DFT results

Q: What does r2SCAN+rVV10 give for the band of the skeletal bend at C bonded to two C and O (mixed with the rock of CH3 bonded to C; the 2nd highest in wavenumber of 4 such; 2 modes per cell) at the reacting site after the step Cu(acac)2 → Cu(acac)* + acac* on bare Ru(0001) (1.0 nm² cell) (remark: the product may have lower forms)?
A: The contribution of the assigned motion to the band is 48 %.

Q: What does r2SCAN+rVV10 give for the band of the torsion of OH bonded to Si (mixed with the bend of OH bonded to Hf; the lower in wavenumber of 2 such; one mode per cell) at the reacting site before the step O-Hf(C5H5)(OH)2* + H2O → O-Hf(OH)3* + CpH (earlier: HfCp(NMe2)3 binds at O-H and loses NMe2 as HNMe2, then H2O replaces the grafted group's NMe2 with OH, releasing HNMe2 (twice)) on hydroxylated α-cristobalite SiO₂(101) (single silanols, 4.9 OH/nm²) (1.6 nm² per periodic cell) (remark: less sure, as it couples to atoms that were held)?
A: The contribution of the assigned motion to the band is 54 %.

Task: estimate the r2SCAN+rVV10 result for the band of the bend of OH bonded to three Zn (mixed with the bend of OH bonded to Mo and Zn; Mo-O stretch of OH bonded to Mo and Zn; the lower in wavenumber of 2 such; one mode per cell) at the reacting site after the step O-H* + MoO2Cl2 → O-MoO2Cl* + HCl on (0001) facet of hexagonal wurtzite ZnO hydroxylated to 5.6 bridging OH sites per nm² (1.1 nm² per periodic cell) (remark: the slab has an unscreened polarization field; the product may have lower forms).
Answer: contribution of the assigned motion to the band 51 %

Task: estimate the r2SCAN+rVV10 result for the band of the rock of CH3 bonded to N (mixed with the antisymmetric N-C stretch of CH3 bonded to N; the 4th highest in wavenumber of 4 such; one mode per cell) at the reacting site before the step NMe2* + H* → HNMe2 (earlier: HNMe2 dissociates at a bond to H) on bare Mo(110) (1.1 nm² cell).
Answer: contribution of the assigned motion to the band 46 %

Q: What does r2SCAN+rVV10 give for the band of the skeletal bend at C bonded to three C and Hf (mixed with the skeletal bend at CH bonded to two C and Hf; the higher in wavenumber of 2 such; 3 modes per cell) at the reacting site after the step N-H* + Hf(MeCp)2Me(OMe) → N-Hf(MeCp)2(OMe)* + CH4 on (0001)-oriented β-Si₃N₄ with 6.0 NH₂ and 6.0 NH surface species per nm² (1.5 nm² per periodic cell) (remark: the product may have lower forms)?
A: The contribution of the assigned motion to the band is 41 %.

Task: estimate the r2SCAN+rVV10 result for the band of the skeletal bend at CH bonded to two C and Co (mixed with the bend of CH bonded to two C and Co; the higher in wavenumber of 2 such; one mode per cell) at the reacting site after the step CoCp(CO)2 → Co(C5H5)(CO)* + CO* on adsorbate-free Ir(111) (1.0 nm² per periodic cell) (remark: the product may have lower forms).
Answer: contribution of the assigned motion to the band 43 %

Q: What does r2SCAN+rVV10 give for the band of the twist of CH2 bonded to two C (mixed with the rock of CH3 bonded to C; one mode per cell) at the reacting site after the step O-H* + Ru(EtCp)2 → O-Ru(EtCp)* + EtCpH on hydroxylated α-Al2O3(0001), with 15.3 bridging OH per nm² (1.4 nm² cell) (remark: the product may have lower forms)?
A: The contribution of the assigned motion to the band is 53 %.

Q: What does r2SCAN+rVV10 give for the band of the antisymmetric In-O stretch of O bonded to Hf and three In (mixed with the In-O stretch of O bonded to Hf and two In; one mode per cell) at the reacting site after the step HfCl4 → HfCl3* + Cl* on bare C-type (bixbyite) In₂O₃(111) (1.8 nm² per periodic cell) (remark: the product may have lower forms; less sure, as it couples to atoms that were held)?
A: The contribution of the assigned motion to the band is 78 %.

Q: What does r2SCAN+rVV10 give for the band of the twist of BH2 bonded to two Ge (mixed with the wag of H bonded to B and Ge; one mode per cell) at the reacting site after the step B2H6(g) → BH3* + BH3(g) (at two bonded surface atoms (bare Ge and bare Ge)) on Ge(110) slab with H atoms on the remaining surface sites (1.4 nm² per periodic cell) (remark: the product may have lower forms)?
A: The contribution of the assigned motion to the band is 44 %.

Q: What does r2SCAN+rVV10 give for the band of the Hf-F stretch of F bonded to Hf and Mo (3 modes per cell) at the reacting site after the step O-H* + MoF6 → O-MoF5* + HF on hydroxylated monoclinic HfO₂(1̄11) slab carrying 2.3 bridging and 2.3 terminal OH groups per square nanometer (1.3 nm² per periodic cell) (remark: other bonds also changed, which the equation doesn't show; the product may have lower forms; less sure, as it couples to atoms that were held)?
A: The contribution of the assigned motion to the band is 71 %.

Q: What does r2SCAN+rVV10 give for the band of the antisymmetric deformation of CH3 bonded to N (mixed with the umbrella of CH3 bonded to N; 17 modes per cell) at the reacting site after the step Hf(NMe2)4 → Hf(NMe2)3* + NMe2* on clean AlN(101̄0) slab (0.9 nm² per periodic cell) (remark: the product may have lower forms)?
A: The contribution of the assigned motion to the band is 80 %.

Task: estimate the r2SCAN+rVV10 result for the band of the wag of SH2 bonded to Zn (mixed with the rock of SH2 bonded to Zn; the lower in wavenumber of 2 such; one mode per cell) at the reacting site after the step S-H* + HfCl4 → S-HfCl3* + HCl on ZB ZnS(110) at a coverage of 1 H₂S per top-layer Zn (2/3 as H₂S*, 1/3 as SH* + H*) (1.2 nm² per periodic cell) (remark: the product may have lower forms).
Answer: contribution of the assigned motion to the band 77 %